Calculated properties

At the TASK level, V_O near the a-ZrO2/a-SiO2 interface (a-SiO2 side, 4.1 Å from interface 2, site with 2 Si nearest neighbors) (remark: one site in one model; shallow levels aren't counted) shows a stable charge state at the a-ZrO2 VBM of 2 e and a defect charge state with the Fermi level at the conduction band edge of amorphous ZrO2 of 0.00 e.

According to rev-vdW-DF2//r²SCAN+rVV10, the ligand transfer F* + Al(CH3)2(OCH3) → OCH3* + AlF(CH3)2, which hands OCH3 to a top La atom (originally bonded to 9 F) on (0001) surface of LaF3 (1.33 nm^2 surface supercell) (remark: not checked against measurements; other bonds change too) has an energy of reaction between the separated reactants and the separated products of -0.07 eV, a ΔE from separated reactants to adsorbed products, prior to desorption of -1.76 eV and a desorption energy (E_des) of the gas-phase product of 1.68 eV.

At the DFT-r2SCAN level, an O atom (bonded to 2 In and 1 Ga; to 2 In, 1 Ga and 1 Zn without the defect; 3.22 Å from the defect) at an O vacancy with one H 4.6 Å away (charge +1; as H on metal; the missing O was bonded to 1 In and 3 Zn; the metals nearest to the vacant site are Zn at 1.9 Å, Zn at 2.3 Å, In at 2.6 Å, Zn at 2.9 Å and Ga at 3.2 Å) in melt-quenched amorphous InGaZnO4 (quench rate 270 K/ps) (remark: not checked against measurements; a learned potential made the glass; includes a lasting rearrangement of the glass; without the cell's charged background, about 0.2 eV higher per unit of positive charge; with the core hole its sign may differ) shows an O 1s binding energy shift in the initial-state approximation, relative to the O mean in the pristine film of -0.47 eV and a defect-induced initial-state shift in the O 1s binding energy of the same atom of -0.40 eV.

At the LAK on r²SCAN geometries level, a Zn atom (bonded to 4 O; 2.29 Å from the defect) at an O vacancy (charge 0; the missing O was bonded to 2 In and 2 Zn; nearest metals Zn at 1.7 Å, In at 1.8 Å, In at 2.1 Å, Zn at 2.3 Å and Zn at 3.0 Å) in amorphous In-Zn oxide (In:Zn = 1:1) (remark: such values missed their lab check; a learned potential made the glass; the sign means little, as η is near 1) shows a C_Q(⁶⁷Zn) of 20.6 MHz.

According to DFT-HSE06, the (In_Hf + Cu_i) complex in m-HfO2 (lowest-energy structure taken separately for each charge) (remark: not checked against measurements) has a (+2/+1) defect level above the top of the valence band of 0.85 eV, a pressure derivative of the (+2/+1) level position above the valence-band maximum of -3 meV/GPa and a pressure coefficient of the (+2/+1) transition level relative to the conduction band, as depth below the CBM of 4 meV/GPa.

According to DD-r²SCAN, an Au_Si center in 3C-SiC (space group F-43m) (μ_tot(q = 0) = 3 μB, μ_tot(q = -1) = 2 μB) (remark: the spin is unsure) has a (0/−1) defect level above the top of the valence band of 1.84 eV and a (0/−1) defect level below the bottom of the conduction band of 0.77 eV.

According to DFT-r2SCAN, the Te primary knock-on atom (PKA) in Sb2Te3 (tetradymite structure, recoil atom with 6 Sb bonds, 140-atom supercell at 0 K, r2SCAN+rVV10 equilibrium lattice, kicked along [0.09 0.91 -1 -0.23], 41° off the nearest bond, line of flight 0.9 Å from the Te atom 4.3 Å ahead, one trajectory, recoil energy 17.2 eV) (remark: not checked against measurements) has a trajectory's peak potential energy above that of the defect-free crystal of 12.69 eV.

At the HSE06 on r²SCAN geometries level, an Sb atom inserted into amorphous AlN (lowest-energy site per supercell, averaged over supercells) (remark: not checked against measurements; a learned potential made the glass) shows a (+3/+2) defect level above the top of the valence band of 0.73 eV, a (+2/+1) defect level above the top of the valence band of 0.90 eV and a (+1/−1) defect level above the top of the valence band of 2.67 eV.

At the rev-vdW-DF2 level, a parallel bilayer of CdCl2 on ZrSe2 in AbC AbC stacking (sites lettered from the bottom, anions in capitals, strained to a common lattice) (remark: not checked against measurements) shows an energy of the valence band top measured from the vacuum level above of -5.741 eV and a conduction band edge with respect to the vacuum level above the slab of -5.264 eV.

According to r²SCAN on HSE06 geometries, the (N_O + Zr_Al) complex in alpha-Al2O3 (space group R-3c) (charge +1, spin 1/2, about C1 symmetry, nucleus: O with 3 Al at 1.85 to 2.01 Å and 1 Zr at 1.97 Å, 4.07 Å from the atom with the most spin) (remark: in a test radical the isotropic part was over 25% off the all-electron value) has a ¹⁷O isotropic hyperfine coupling constant of -5.57 MHz and an anisotropic part b of the ¹⁷O hyperfine interaction (A∥ = a_iso + 2b) of -3.77 MHz.

At the RPBE on r²SCAN geometries level, Si diffusion via vacancies in HfC (space group Fm-3m) (C-site substitutional–vacancy pair, vacancy also on the C site) (remark: not checked against measurements) shows a solute–vacancy binding energy (positive = attractive) of 0.12 eV.

According to ωB97M-V/SMD//B3LYP-D4, the rupture of the Si–N linkage of Si(NH2)(OH)2-NH2, a molecular model of silicon nitride, by HF together with HCl in aqueous medium (explicit solvation +3 H2O, 1 M etchant, components pre-bound, second alternative to the lowest path located, associative (addition first)) (remark: this method missed its lab check; ωB97M-V's Si-N barriers are far below those from measured etch rates) has an effective activation Gibbs energy at 25 °C (maximum rise above the lowest preceding minimum, reactants included) of 46.6 kJ/mol.

According to rev-vdW-DF2 with spin-orbit coupling, a 6-layer stack of BN in Ab Ca Ab Bc Ab Bc stacking (stacking listed bottom to top, anions in uppercase) (remark: not checked against measurements) has an atom-averaged electrostatic potential of layer 2 minus that of layer 1 (counting from the bottom) of -103.0 mV, an atom-averaged electrostatic potential of layer 3 minus that of layer 2 (counting from the bottom) of 138.0 mV, an atom-averaged electrostatic potential of layer 4 minus that of layer 3 (counting from the bottom) of 136.0 mV, an atom-averaged electrostatic potential of layer 5 minus that of layer 4 (counting from the bottom) of -132.1 mV and an atom-averaged electrostatic potential of layer 6 minus that of layer 5 (counting from the bottom) of 102.9 mV.

At the HSE06 on r²SCAN geometries level, an O atom (bonded to 1 In, 1 Ga and 1 Zn; 3.60 Å from the defect) at an O vacancy with one H 3.2 Å away (charge -1; as H on metal; the missing O was bonded to 1 In, 1 Ga and 2 Zn; the metals nearest to the vacant site are Ga at 1.5 Å, In at 1.9 Å, Zn at 2.2 Å, In at 3.0 Å and In at 3.6 Å) in amorphous In-Ga-Zn oxide (In:Ga:Zn = 2:1:2) (remark: such values missed their lab check; a learned potential made the glass; metals trap two of the electrons, and in HSE06 such forms are almost never as stable as charge +1) shows a ¹⁷O quadrupole coupling constant (C_Q) of 4.99 MHz.

According to DD-r²SCAN, the (B_Ga + Ca_Ga) complex in GaN (lowest-energy structure taken separately for each charge) (remark: not checked against measurements) has a relaxation volume (charge state -1, electron reservoir at the VBM) of 2.4 Å3, an Ω_rel for q = -1 with EF at the conduction-band minimum of -3.6 Å3, a change in formation energy per unit tensile biaxial strain in the (001) plane for charge state -1 with the Fermi level at the valence band maximum of -130 meV/%, a lowest slope of formation energy vs. tensile strain among defect orientations, uniaxial stress along [100], charge -1, Fermi level at the valence band maximum of -94 meV/% and a maximum strain derivative of the defect formation energy over orientations, uniaxial tension along [100], charge state -1, Fermi level at the VBM of 56 meV/%.

At the r²SCAN+rVV10 level, the reaction O-SiH2(NEt2)* + O3 → O-SiH(NEt2)(OOOH)* (oxidant's insertion; following O-H* + SiH2(NEt2)2 → O-SiH2(NEt2)* + HNEt2; the grafted Si is bonded to one O of the surface) on α-cristobalite SiO2(101) with 4.9 single Si-OH groups per nm² (periodic surface cell, 1.63 nm²) (remark: not checked against measurements) shows a ΔE_ads before reaction (negative if bound) of -0.54 eV, a reaction energy from separated reactants to product of -3.67 eV and a reaction energy at the most stable site found, from separated reactants to product of -3.99 eV.

At the one-shot HSE06 on r²SCAN+rVV10 orbitals and geometries level, a freestanding Hf0.5Zr0.5O2 membrane with (100) faces and 6 cation layers, derived from the polar oIII polymorph (Pca2_1) (polar along c, Hf and Zr alternating plane by plane, 1×2 supercell, clean, 2 Nd replacing Hf and 1 missing O per 51 Å² cell, dopants placed in the subsurface cation layer of the face that had the lower vacuum level prior to doping) (remark: not checked against measurements; the doped film is only metastable) shows a solution energy of Nd taking up hexagonal Nd2O3 and giving off monoclinic HfO2 of 0.608 eV per Nd.

According to r²SCAN+rVV10, Hf0.5Zr0.5O2 in the antipolar Pbca structure, dual-substituted on the cation sublattice with 3.12% Sr and 6.25% Ta (fully relaxed Zr15Hf14Ta2SrO64 supercell, one special quasi-random structure) has a mean atomic charge of Ta from Bader analysis of 3.04 e, a mean atomic charge of Hf from Bader analysis of 2.73 e, a mean atomic charge of Zr from Bader analysis of 2.69 e, a mean atomic charge of Sr from Bader analysis of 1.59 e and a mean atomic charge of O from Bader analysis of -1.35 e.

According to HSE06-D3(BJ) on r²SCAN+rVV10 geometries, one P atom on a free-standing h-BN sheet one atomic layer thick with a hole made by removing one six-membered ring, its 6 edge atoms each bearing a single H (in the landing configuration) has a total spin magnetic moment of 1 Bohr magnetons and a computed Γ–Γ electronic gap with 72 membrane atoms per supercell of 2.52 eV.

According to optB88-vdW on rev-vdW-DF2 geometries, an ordered monolayer of the carboxylic acid C7H6O2 (R-COOH → RCOO* + ½ H2, R = phenyl) on clean β-Mo2N (001) surface (surface density 3.69 molecules per nm², 2 in each cell) (remark: not checked against measurements; r2SCAN+rVV10's magnetism here may be an artefact; the uncoated surface has a lower, rebuilt form) has a monolayer formation energy per molecule from the uncoated substrate and the vapor (negative values favorable) of -2.94 eV.

According to HSE06-D3(BJ)//r²SCAN+rVV10, a neutral Te atom on Si's site in H-covered Si(001)-2×1, strained by +1.5% in its plane (2.44 nm² cell) (remark: r2SCAN+rVV10 missed its lab check; includes a rearrangement of the surface; its electronic state is in doubt) has a segregation energy from layer 9 to layer 3 (beneath a dimer row), negative if favorable of -0.18 eV.

At the B3LYP-D4/C-PCM level, the second intermediate in the aqueous cleavage of the Si-N bond of Si(NH2)2-NH in the ring Si(NH2)2NH(SiH2NH)3 (a cluster model of silicon nitride) by H3PO4 (3 further explicit waters, etchant at 1 mol/L, associative path; at this point: adduct) shows a Si–N distance to the leaving group of 1.870 Å, a silicon–oxygen distance in the new bond of 1.739 Å and an angle between the newly bound group and the leaving group at the reaction center of 92 deg.

At the r²SCAN+rVV10 level, a short-circuited W(110)/Hf0.5Zr0.5O2(001)/W(110) capacitor with a polar Pca2_1 film (8 cation planes thick, ordered alloy, bcc W strained to fit the film, abrupt single-domain model, polarization counted from cubic fluorite, with V in place of all the outermost cations and 1/2 O added for each outermost cation at its top interface, polarized toward the top interface, at the interface that the polarization points toward) (remark: not checked against measurements; the film reconstructed here) shows an areal number density of film O to electrode W contacts of 21.5 per nm², a minimum d(O–W) across the interface (film O, electrode W) of 2.01 Å, an average O–W contact length (O in the film, W in the electrode) of 2.09 Å, an areal number density of film V to electrode W contacts of 27.8 per nm², a minimum d(V–W) across the interface (film V, electrode W) of 2.58 Å and an average V–W contact length (V in the film, W in the electrode) of 3.07 Å.

At the r²SCAN + transition-state theory with a kT/h prefactor level, V_O near the a-HfO2/a-SiO2 interface, model 2 (1.2 Å into the amorphous SiO2 from interface 1, total charge 0, reaction: Si-Si + H2 → Si-H + H-Si) (remark: one path at one site in one model; an end point may not be fully relaxed; may include a change elsewhere in the stack; the products have a lower arrangement; not checked against measurements) shows a log10(k_rev/s⁻¹) with zero-point energy correction at 125 °C of -10.5 and a log10(k_rev/s⁻¹) with zero-point energy correction at 400 °C of -0.7.